DFT (r2SCAN) gives Pb2NiIrO6 [C2/m] a ΔH$_f$ of -1.04 eV/atom.
r2SCAN+rVV10 gives TlLuSe$_2$ [Fd-3m, #227] a ΔH$_f$ of -1.48 eV/atom.
HSE06+D3 predicts that LaIrI [P-3m1] has a ΔH$_f$ of -1.18 eV/atom.
DFT (r2SCAN) gives HfAgSn [F-43m] a ΔH$_f$ of 0.07 eV/atom.
r2SCAN+rVV10 gives Ba$_2$P$_2$Se$_6$ (barium hexaselenodiphosphate(IV)) [P2$_1$/c, #14] a ΔH$_f$ of -1.22 eV/atom.
DFT (r2SCAN) gives wolframite-type NiMoO4 [P2/c] a ΔH$_f$ of -1.84 eV/atom. When NiMoO4 (C2/m) is measured, the formation enthalpy is -251.3 kcal/mol (298 K).
r2SCAN+U predicts that CrV$_2$O$_7$ [C2, #5] has a ΔH$_f$ of -2.17 eV/atom.
r2SCAN+rVV10 gives (NH$_4$)$_2$(I$_2$)I$_2$ [C2/m, #12] a ΔH$_f$ of -0.40 eV/atom.